1. cadmium(II) telluride, Ag–H complex (Ag_Cd–H_i), charge state 0, C_3v symmetry: r²SCAN bond length r(H–Te) at the defect centre (64-site cell, one-point Brillouin-zone sampling) 1.704 Å, total spin magnetic moment 0 Bohr magnetons